Calculated properties

- scission of surface-bound CHNH<sub>2</sub> into surface-bound NH<sub>2</sub> and CH on Ru(0001): harmonic transition-state theory on r²SCAN+rVV10//rev-vdW-DF2 (remark: the same calculation in rev-vdW-DF2 missed its lab check on barriers) log10 of the forward rate constant in s⁻¹ (200 °C) 5.3, log10 of the forward rate constant in s⁻¹ (300 °C) 6.8, log10 of the forward rate constant in s⁻¹ (400 °C) 7.9, log10 of the backward rate constant in s⁻¹ (300 °C, per site at unit coverages) -1.9
- reaction Mo(N(CH3)2)4* → Mo(CH3NCH2)(N(CH3)2)3* + H* on Mo(111): harmonic transition-state theory on r²SCAN+rVV10//rev-vdW-DF2 (remark: the same calculation in rev-vdW-DF2 missed its lab check on barriers) log10 of the forward rate constant in s⁻¹ (200 °C) 11.1, log10 of the forward rate constant in s⁻¹ (300 °C) 11.4, log10 of the forward rate constant in s⁻¹ (400 °C) 11.5, log10 of the backward rate constant in s⁻¹ (300 °C, per site at unit coverages) 0.1, log10 of the reaction probability per collision from the gas (300 °C) 0.0